{"formula": "orthorhombic InIrLa", "sg": "Pnma", "xc": "r2SCAN", "volume [Å³/atom]": 23}